Computed values

monoclinic ZrO2 (P21/c), Cl on O's site, charge 0, at a 3-fold site of O, C1 symmetry, atom: the defect's Cl, with 3 Zr and 9 O as neighbours / HSE06 at r2SCAN's lattice / ω_E (stiffest axis, all other atoms clamped): 435 1/cm
aqueous Si(OSiH₃)F₂-OSiH₃ + HF₂⁻ reaction (Si–O cleavage, SiO₂ cluster model), 1 further explicit water, etchant at 1 mol/L, associative path / DLPNO-CCSD(T)/CBS//B3LYP-D4 plus ωB97M-V/SMD solvation (remark: this method missed its lab check; with so few waters the barrier may be far off) / activation free energy at 25 °C (largest rise from the reactants or any earlier minimum): 48.6 kJ mol⁻¹ / log10(k_Eyring/s⁻¹) per bond at 25 °C with 1 mol/L etchant: 4.3
H adsorbed on clean Au(100), coverage 3.0 nm⁻², removal of one surface atom as AuH(g), 1.34 nm² cell / r2SCAN+rVV10 (remark: not checked against measurements; an upper bound) / minimum removal energy over the sites sampled, any ligands coming from the surface: 3.24 eV
zircon (ZrSiO₄), B_O center / DD-RSH-CAM / distance between B and its nearest neighbor O in the +5 charge state: 1.46 Å / magnitude of the B displacement from its lattice site for defect charge +5: 1.86 Å / distance between B and its nearest neighbor O in the +3 charge state: 1.46 Å / magnitude of the B displacement from its lattice site for defect charge +3: 1.85 Å / distance between B and its nearest neighbor O in the +2 charge state: 1.48 Å / magnitude of the B displacement from its lattice site for defect charge +2: 1.49 Å
amorphous SiO₂ surface with 1.4 free OH/nm², etch step (*O)2Si(OH)2 + H2O(g) + H2O(g) → (*O)Si(OH)3 + *OH + H2O(g) (H2O breaking the Si-O back bond, with a second H2O as the proton's relay; once the site has reacted with 1 H2O), at the Si that starts bonded to O at 1.61, O at 1.63, O at 1.63 and O at 1.64 Å, whose 1.61 Å bond breaks, 1.45 nm² cell / rev-vdW-DF2//r2SCAN+rVV10 (remark: not checked against measurements; one patch of a glass that a learned potential made; one site of one small amorphous model; the surface is metastable, as it has a lower form) / E(slab with both reactants co-adsorbed) − E(slab) − ΣE(isolated molecules): -2.12 eV / energy of the separated products relative to the separated reactants: -0.45 eV / reaction energy ΔE at the most favourable site found (isolated reactants to isolated products): -0.71 eV / reaction energy from separated reactants to adsorbed products: -0.81 eV
amorphous Ga-Zn oxide (Ga:Zn = 2:1), hydroxyl's H at an O vacancy holding two H (charge +2) / DFT (r2SCAN) (remark: such values missed their lab check, which had only other elements; a learned potential made the glass; some sites include a lasting rearrangement of the glass) / unsigned quadrupolar coupling C_Q of the ²H nucleus, average of 8 sites: 0.251 MHz / min. absolute ²H QCC (C_Q, 8 sites): 0.179 MHz / max abs(C_Q) for ²H over 8 sites: 0.288 MHz / SD (1σ) of abs(C_Q) for ²H over 8 sites: 0.040 MHz
formation of Rh(CH₂CHCH)(CO)₂* and H* from Rh(CH₂CHCH₂)(CO)₂* on the Al/Rh-terminated RhAl(110) slab with C₂H₅ preadsorbed at a surface density of 4.0 nm⁻², 1.01 nm² cell / optB88-vdW//rev-vdW-DF2 (remark: the same calculation in rev-vdW-DF2 missed its lab check on clean surfaces' barriers; the layer rearranges into a higher form than its reference, and a lower one may exist; the barrier may be too high, as the path starts above the reactants' lowest state) / barrier height from the adsorbed reactant to the transition state: 1.61 eV
the gas-phase dissociative ionization e⁻ + PH2(NiPr2) → PH(NiPr2)⁺ + H + 2 e⁻ / ωB97M-V//ωB97X-D3(BJ) (remark: not checked against measurements) / 0 K thermochemical threshold energy: 9.39 eV